DFT results

According to DFT (LDA), Al6Ga2Ru in P-62m has an electronic DOS in a window of about ±0.2 eV centered on the Fermi energy of 0.276 states/eV per atom.
According to AM05, AlW in Fd-3m has an electronic DOS in a window of about ±0.2 eV centered on the Fermi energy of 0.231 states/eV per atom and an average Fermi velocity of 4.401 10⁵ m/s.
At the DFT-PBEsol level, OScZr in P4/nmm shows a product of resistivity and electron mean free path in the ab plane of 12.99 10⁻¹⁶ Ω m², a product of resistivity and electron mean free path along the c direction of 9.504 10⁻¹⁶ Ω m², a Poisson's ratio (Voigt–Reuss–Hill average) of 0.279, a longitudinal wave velocity of the polycrystalline aggregate of 6.373 km/s, a transverse sound velocity vt of the polycrystalline aggregate of 3.529 km/s and a θD from elastic constants of 477.0 K.
At the DFT-r2SCAN level, Mg2O3Zn in P4/nmm (uniaxial strain ∥ [100]: +3%) shows a lattice thermal conductivity (κxx + κyy + κzz)/3 at 300 K of 12.01 W m-1 K-1, a basal-plane (⊥ c) lattice thermal conductivity at T = 300 K of 13.39 W m-1 K-1, a lattice thermal conductivity in the c direction at 300 K of 9.245 W m-1 K-1 and a Tr(κL)/3 at 300 K with zero isotopic mass variance of 12.26 W m-1 K-1.
According to r2SCAN+D3(BJ), Cd2BiSbO6 in R-3 has a calculated E_gap of 2.18 eV.
According to PBEsol+DMFT, InPtTi in P63/mmc has a calculated E_gap of 0.00 eV.
According to optPBE-vdW, AlIrMnTa in F-43m (uniaxial strain ∥ [111]: +1.5%) has an average volume per atom of 14.5 A^3/atom.
At the PET-MAD-S 1.6+D3(BJ) (machine-learned potential) level, CuGa2AsS2 in I-4m2 (+2% uniaxial strain along [100]) (remark: without LO-TO splitting) shows a top zone-centre optical mode of 336 cm-1.
According to DFT-PBEsol, CaPb2SnTe4 in P4/mmm has a compression modulus of 44 GPa.
At the DFT-PBEsol level, BaCl2HgO2Sn in Cm (remark: without LO-TO splitting) shows a top zone-centre optical mode of 557 cm-1.
At the rMS-RPBEl level, Al2CuGaLa in I4mm (under biaxial strain of -1.5% in the (001) plane) shows an average volume per atom of 19.1 A^3/atom.
At the DFT-PBEsol level, CaTi2O4-type magnesium aluminum oxide shows a lowest Γ-point phonon frequency excluding acoustic modes (imaginary reported as negative) of 112.0 cm-1, a mean clamped-ion dielectric constant of 3.330 and a long-wavelength refractive index n∞ averaged over polarisation directions of 1.825. Measurements on MgAl2O4 (Fd-3m) find an electronic permittivity of 3 (from n squared). Measurements on MgAl2O4 (spinel, Fd-3m) find a refractive index of 1.72 (visible light).